DFT results

When 2H-AgInO2 (-3% (0001) biaxial strain) is calculated with PBE (remark: doubtful: the gap is so narrow that the bands may be inverted), the hole mass (harmonic mean over directions) is 1.125 m_e. When ordered Sn0.5Ge0.25Si0.25 (space group P-4m2, no. 115) is calculated with LDA, the volume is 26.5 Å³/atom. When cubic RbCdCl3 (space group Pm-3m, no. 221) (same cell size and shape as CsCdCl3) is calculated with PET-OMAD-S (machine-learned potential), the lowest optical phonon at the zone centre (negative if imaginary) is 25.83 cm⁻¹. When LaSnAlTiO6 (space group F-43m) is calculated with PBEsol, the density is 6.312 g/cm³, the mean distance to the nearest neighbour is 2.061 Å, the lattice constant a is 7.668 Å and the mean distance from the Sn site to its 12 nearest neighbours is 2.711 Å.